Computed values

r2SCAN run on Ru₃Ir (space group P6₃/mmc) finished: formation energy = -0.1 eV/atom
r2SCAN run on caesium aluminate (space group Fd3̄m) finished: formation energy = -2.8 eV/atom
r2SCAN run on LaMnSi2 (space group Cmcm) finished: formation energy = -0.7 eV/atom
r2SCAN run on CsBaBi₂ (space group P4/mmm) finished: formation energy = -0.8 eV/atom
r2SCAN run on OsSn (space group P2₁3) finished: formation energy = 0.5 eV/atom
r2SCAN run on hexagonal dilithium peroxide (space group P6₃/mmc) finished: formation energy = -1.5 eV/atom; vs observed: formation enthalpy -634.3 kJ/mol (298.15 K)
r2SCAN run on ScMo₂O₆ (space group P2₁/c) finished: formation energy = -2.6 eV/atom
r2SCAN run on Mg₂In₂Se₄S (space group P3̄m1) finished: formation energy = -1.1 eV/atom